Computed values

r2SCAN meta-GGA gives orthorhombic Fe$_3$Ni$_3$Zn$_2$C$_2$ [Fmmm] a N(E) within ~0.4 eV of E$_F$ of 0.628 states/eV per atom, a spin polarisation of the electronic states near the Fermi level of -25.92 %, a maximum phonon frequency at Γ (simulation cell) of 729.0 cm⁻¹, a largest single-site spin moment (m$_{max}$) of 2.427 μB and an alloy formation enthalpy from the Pm-3m parent compounds Fe$_3$ZnC and Ni$_3$ZnC of -6.690 meV per atom. MS-PBEl gives orthorhombic Ni$_5$Sn [Cmmm] a volume of 11.8 Å3/atom.